PBEsol on rescaled r2SCAN geometries predicts that cleavage fracture on a (111) plane decorated with P_Ge substitutional defects in cubic Ge (Fd-3m, No. 227) (1.79 P atoms/nm² (1 per 4 primitive surface cells), charge-neutral supercell, cleaved between atomic layers 2.46 Å apart) (remark: not checked against measurements) has a change in the rigid work of separation per P atom (from the pure crystal's) of -1.07 eV, a peak traction (in rigid separation, estimated at r2SCAN's peak opening) of 14.2 GPa and a relative change in the peak traction (from the pure crystal's, estimated at r2SCAN's peak opening) of -10.5 %.
PBEsol on rescaled r2SCAN geometries predicts that the Br interstitial in cubic W (Pm-3n, No. 223) (ground-state configuration, Br adjacent to 5 W, Br2 gas as the Br reservoir) (remark: not checked against measurements) has a solution energy (without zero-point energy) of 8.42 eV and a solution energy (with zero-point energy from r2SCAN) of 8.47 eV.
HSE06 on r2SCAN geometries gives a Ga atom (with a share of the trapped electrons; neighbours O at 1.91, 1.91 and 1.93 Å; nearest metal Zn at 2.42 Å; 1.98 Å from the defect) at an O vacancy holding one H (charge -1; as H on metal; the missing O was bonded to 1 In, 1 Ga and 2 Zn; nearest metals Ga at 2.0 Å, Zn at 2.1 Å, Zn at 2.1 Å, In at 2.5 Å and Ga at 3.3 Å) in amorphous In-Ga-Zn-O (In:Ga:Zn = 3:1:2) (remark: such values missed their lab check; a learned potential made the glass; it may ionize in a larger cell; metals trap two of the electrons, and in HSE06 such forms are almost never as stable as charge +1; the sign means little, as η is near 1) a quadrupole coupling C_Q of ⁷¹Ga of -18.1 MHz and a field-gradient asymmetry η of 0.85.
r2SCAN+rVV10 predicts that the etch step *RuO + *F → RuOF(g) (the Ru is an adatom, and takes F from the terrace) on Ru(10-10) with a terrace F coverage of 1.1 nm⁻² (0.92 nm² surface cell) (remark: its electronic state is in doubt; r2SCAN+rVV10's magnetism here may be an artefact) has a zero-point correction to the activation barrier of -0.01 eV.
r2SCAN on HSE06 geometries gives a defect pair of a Zr substitutional on Hf and an O vacancy in monoclinic HfO2 (P2_1/c, No. 14) (charge +1, spin 1/2, on the O site with 3 Hf at a mean 2.08 Å, about C1 symmetry, nucleus: Hf with 6 O at 2.03 to 2.16 Å, 4.1 Å from the atom with the most spin) (remark: the isotropic part lacks core polarization) an isotropic ¹⁷⁷Hf hyperfine coupling a of 94.7 MHz and an axial ¹⁷⁷Hf hyperfine coupling b (A∥ = a + 2b) of 7.94 MHz.
B3LYP-D4/C-PCM gives intermediate 2 of the Si(OH)2F-OSiH3 + HF2⁻ reaction in water (Si–O scission, cluster model of SiO2) (2 further explicit waters, etchant at 1 mol/L, associative path; at this point: adduct) a Si-O distance (bond to the leaving group) of 1.973 Å.
DD-RSH-CAM gives an I substitutional on Sb in cubic Al8As7Sb (F-43m, No. 216) (alloy with an ordered atomic arrangement) a distance from the I atom to its nearest neighbour, Al (charge +2) of 2.80 Å, a displacement of the I atom from the lattice site (charge +2) of 0.02 Å, a distance from the I atom to its nearest neighbour, Al (charge +1) of 2.83 Å, a displacement of the I atom from the lattice site (charge +1) of 0.01 Å, a distance from the I atom to its nearest neighbour, Al (charge 0) of 2.76 Å and a displacement of the I atom from the lattice site (charge 0) of 0.06 Å.
DFT-HSE06 predicts that a missing nitrogen atom with 2 added hydrogen atoms near the interface of SiO2 with the polar faces of Al0.25Ga0.75N (1.3 Å inside Al0.25Ga0.75N from interface 1, where its (0001) metal face meets SiO2) (remark: one site in one model; the passivant doesn't stay bonded at the defect; the defect moves or rebonds away from this site; its depth differs with its charge; this method missed its lab check) has an isotropic Ga-69 hyperfine coupling of the atom with the most spin (charge state +2) of 3138.2 MHz.
LAK on r2SCAN geometries gives a Ga atom (neighbours O at 1.82, 1.86, 1.86 and 1.90 Å; nearest metal Ga at 2.90 Å; 3.57 Å from the defect) at interstitial H (charge +1; as a hydroxyl; nearest metals In at 2.5 Å, Ga at 2.6 Å, In at 2.6 Å, Ga at 2.8 Å and In at 2.8 Å) in non-crystalline In-Ga oxide of metal composition In:Ga = 2:1 (remark: such values missed their lab check; a learned potential made the glass) a quadrupole coupling C_Q of ⁷¹Ga of 16.8 MHz and a field-gradient asymmetry η of 0.85.
LAK on r2SCAN geometries gives a Zn atom (bonded to 3 O and 1 H; to 4 O without the defect; 1.73 Å from the defect) at an O vacancy holding two H (charge 0; as two H on metals; the missing O was bonded to 1 In, 1 Ga and 2 Zn; nearest metals Zn at 1.9 Å, Zn at 2.0 Å, In at 2.2 Å, Ga at 2.3 Å and Ga at 3.6 Å) in amorphous In-Ga-Zn-O (In:Ga:Zn = 1:4:1) (remark: such values missed their lab check; a learned potential made the glass; includes a lasting rearrangement of the glass) a quadrupole coupling C_Q of ⁶⁷Zn of -19.0 MHz.
DFT-PBEsol predicts that the band of the O-H stretch of weakly hydrogen-bonded OH bonded to Si (the highest in wavenumber of 3 such; one mode per cell) at the reacting site after the step Hf-O-H* + TiCl4 → Hf-O-TiCl3* + HCl (earlier: HfCl4 binds at O-H and loses Cl as HCl, then H2O replaces the grafted group's Cl with OH, releasing HCl (three times)) on α-cristobalite SiO2(101) slab bearing 4.9 single silanols (≡Si-OH) per square nanometer of surface (cell area 1.6 nm²) (remark: the product may have lower forms) has a mean length of the stretching bonds of 0.977 Å.
r2SCAN+rVV10 predicts that the reaction Sn(NMe2)4 → Sn(NMe2)3* + NMe2* (dissociative adsorption) on clean monoclinic ZrO2(-111) (1.33 nm² supercell) has a length of the new Sn-O bond in the product of 2.37 Å and a length of the new N-Zr bond in the product of 2.16 Å.
DFT-r2SCAN predicts that an O atom (bonded to 1 Ga and 3 Zn at 1.89 to 2.09 Å) in non-crystalline Ga-Zn oxide of metal composition Ga:Zn = 1:2 (defect-free, melt-quenched sample 7) (remark: such values missed their lab check; a learned potential made the glass) has a quadrupole coupling C_Q of ¹⁷O of -2.08 MHz and a field-gradient asymmetry η of 0.83.
RPBE//rev-vdW-DF2 predicts that CHOH(ads) → HCO(ads) + H(ads) on Al-terminated NiAl(100) has an activation barrier from the adsorbed reactant of 0.48 eV.
DFT-r2SCAN predicts that an O vacancy with added N near the interface of Al2O3 on 4H-SiC(0001) (0.8 Å into the amorphous Al2O3 from interface 1, the Si face, (0001), of 4H-SiC against Al2O3) (remark: one site in one model; includes a wider rearrangement of the stack; the same calculation in HSE06 missed its lab check) has a transition level above valence band of 4H-SiC (0/-1) of 0.57 eV.
PBEsol on r2SCAN geometries predicts that V-for-Ru substitution in amorphous Ru50Zr50 (arithmetic mean over sites) (remark: not checked against measurements; a learned potential made the glass) has a substitution energy (against bulk V and bulk Ru) of 0.87 eV.
DFT-HSE06 gives interstitial H near the GeO2/Ge(110) interface (1.3 Å deep in the amorphous GeO2 measured from interface #2, number of O bonds 1 for charge +1 e and 1 for charge -1 e) (remark: one site in one model; one charge is only metastable; its rebonding leaves an atom further out short of a bond; the H stays a proton, with its electrons on the stack's own atoms; this method missed its lab check) a transition level above valence band of Ge (+1/0) of 0.94 eV, a transition level below conduction band of Ge (+1/0) of -0.27 eV, a transition level above valence band of amorphous GeO2 (+1/0) of 4.32 eV and a transition level below conduction band of amorphous GeO2 (+1/0) of 0.86 eV.
DFT (LDA) gives Sr-site-substituted SrTiO3 in the perovskite structure (4 Ba per 8 f.u.) (one quasi-random cell, (110) film clamped to the lattice of SrRuO3, space group Ama2, pseudocubic axes a ≤ b, single domain at 0 K and fixed strain) (remark: the same calculation in r2SCAN+rVV10 missed its lab check; functionals give different space groups; for one orientation of the dopants; seems to include a switch that may be irreversible; the cell is polar, so this may be a frozen ferroelectric's response; r2SCAN+rVV10 missed a lab check of how strain shifts anatase's soft mode; omits the quantum motion that keeps real SrTiO3 non-polar) a polarization induced by 1 MV/cm (normal to the film, in the softer sense) of 45.32 μC/cm² and an energy density stored at 1 MV/cm (normal to the film, in the softer sense) of 3.89 J/cm³.
ωB97X-D3(BJ) gives the reactant complex of the gas-phase ligand exchange SiH2I2 + AlI3 → SiHI3 + AlHI2 (singlet) an entropy at 298 K and 1 bar relative to the separated reactants of -164.0 J/(mol K), a I-Al distance (additional bond between the two reactants) of 2.73 Å, a I-Al Mayer bond order (additional bond between the two reactants) of 0.52 and a total Hirshfeld charge on the first reactant's atoms of 0.25 e.
rev-vdW-DF2//r2SCAN+rVV10 predicts that the ligand transfer O* + COF2 → O-COF* + F*, which hands F to a top Y atom (originally bonded to 5 O) on bare bixbyite Y2O3(111) (1.94 nm² cell) (remark: not checked against measurements; a halogen has also taken the site of a surface O; the ligand ends on another atom) has a reaction energy (from the separated reactants to the product, at the best site found) of -3.94 eV.
DFT-r2SCAN gives an Ir atom dissolved interstitially in amorphous La2Hf2O7 (charge state 0, averaged over the lowest-energy site in each cell) (remark: this method missed its lab check; a learned potential made the glass) a distance from Ir to its nearest atom of 1.98 Å.
PBE0-D3(BJ)/SMD//B3LYP-D4 gives the reaction of Si(NH2)2(OH)-NHSiH3 (Si3N4 cluster model) with NH2OH reacting through its O, cleaving the Si-N bond in aqueous solution (3 additional explicit water molecules, 1 M etchant, associative mechanism) (remark: this method missed its lab check; in ωB97M-V/SMD it lies below a neighboring minimum, so is no barrier from that side) a Gibbs energy of the third transition state relative to the separated reactants (H transfer, 25 °C) of 39.6 kJ/mol.
RPBE on r2SCAN+rVV10 geometries gives a shorted capacitor of polar (Pca21) Hf0.5Zr0.5O2 (001) between Si-ended CoSi2(001) electrodes (8 cation planes thick, ordered alloy, fluorite-type CoSi2 strained to fit the film, abrupt single-domain model, polarization counted from cubic fluorite, with 1/2 O added and 1/2 H added for each outermost cation at its top interface) (remark: not checked against measurements; the electrode is strained by up to 5.1%; an electrode reconstructed; electrons in the film probably pin an interface's barrier; such voltages were far off in lab checks, mostly with the wrong sign) a built-in voltage (top electron barrier minus bottom, at zero displacement field) of -0.11 V.
r2SCAN+rVV10 on rev-vdW-DF2 geometries predicts that an ordered monolayer of the thiol C11H25NS (R-SH → RS* + ½ H2, R = 11-aminoundecyl) on clean Ni(111) (5.5 molecules per square nanometre, with 2 in the computational cell) (remark: not checked against measurements; uncertain by about 0.2 μB) has a change in the ferromagnetic slab's spin moment on coating of -0.3 μB per molecule.
DFT-HSE06 predicts that the Mo interstitial in monoclinic Al7BN8 (Cm, No. 8) (alloy with an ordered atomic arrangement) (remark: a lower state may be missing; this method missed its lab check on levels) has an emission width at 300 K (electron capture at charge +1) of 0.69 eV.
HSE06 on r2SCAN geometries gives V_C at the C core of the 90° Shockley partial dislocation in cubic CSi (F-43m, No. 216) (Burgers vector 1/6⟨112⟩, line along ⟨110⟩, glide plane (111), core structure: glide set, with the double-period reconstruction, one defect per 12.3 Å of line) (remark: the same calculation in r2SCAN missed its lab check in Si) a binding energy to the dislocation (positive if they attract, Fermi level 0.55 eV above the valence band) of 1.30 eV and a binding energy to the dislocation (positive if they attract, Fermi level 2.23 eV above the valence band) of 3.57 eV.
rev-vdW-DF2 predicts that the reaction SiH3Cl* → SiH2Cl* + H* on Si-terminated CoSi2(111) precovered with 1.3 iPr-amd per nm² (1.49 nm² cell, iPr-amd: N,N'-diisopropylacetamidinate) (remark: not checked against measurements) has a reaction energy (each species adsorbed separately) of -0.96 eV.
transition-state theory on RPBE with r2SCAN+rVV10's prefactor gives a single adatom of Co on Cu(100) with one quarter of its top-layer sites taken by Ag (remark: not checked against measurements; the added element's arrangement is assumed) a rate per path of hopping in the easiest direction (25 °C) of 840 s⁻¹, a rate per path of hopping in the easiest direction (100 °C) of 89000 s⁻¹, a rate per path of hopping in the easiest direction (250 °C) of 1.8e+07 s⁻¹ and a rate per path of hopping in the easiest direction (400 °C) of 3.4e+08 s⁻¹.
ωB97X-D3(BJ) predicts that the gas-phase protolysis Ti(CH3)Cl3 + HCOOH → Ti(HCOO)(CH3)Cl2 + HCl has a Ti-O distance (new bond in the first product) of 2.04 Å, a Ti-O Mayer bond order (new bond in the first product) of 1.10, a Hirshfeld charge on the Ti in the first product of 0.49 e, a H-Cl distance (new bond in the second product) of 1.28 Å and a H-Cl Mayer bond order (new bond in the second product) of 0.99.
LAK on r2SCAN geometries predicts that an O atom (bonded to 2 In and 2 Zn; 2.92 Å from the defect) at interstitial H (charge -1; as H on metal; nearest metals Zn at 1.8 Å, In at 1.9 Å, Zn at 2.3 Å, Zn at 2.9 Å and In at 3.5 Å) in amorphous In-Zn oxide (In:Zn = 2:1) (remark: such values missed their lab check; a learned potential made the glass; usually not the lowest form at this charge) has a quadrupole coupling C_Q of ¹⁷O of -0.74 MHz.
dielectric-dependent range-separated hybrid r2SCAN gives substitutional Y on the Mo site next to Se vacancy in freestanding 2H-MoSe2 monolayer a highest stable charge of 1 e and a lowest stable charge of -2 e.
HSE06-D3(BJ)//r2SCAN+rVV10 gives a neutral Sb atom on As's site in clean (2×2)-reconstructed InAs(111)B surface (1.92 nm² surface cell) (remark: r2SCAN+rVV10 missed its lab check) a segregation energy from the fifth atomic layer to an adatom's place (negative if favourable) of -0.33 eV, a segregation energy from the fifth atomic layer to the top atomic layer (a site that bears an adatom) (negative if favourable) of -0.08 eV, a segregation energy from the fifth atomic layer to the top atomic layer (a threefold site) (negative if favourable) of -0.20 eV and a segregation energy from the fifth atomic layer to the third atomic layer (negative if favourable) of -0.02 eV.